compound & symmetry & system & method & electron affinity [eV] \\
\hline
gallium aluminum arsenide GaAl$_{2}$As$_{3}$ & Imm2 & (100) face, 10.2 Å thick layer & HSE06@PBE & 4.10 \\
Li$_{3}$PS$_{4}$(100) & I-42m & 8.4 Å thick layer & HSE06@PBE & 3.44 \\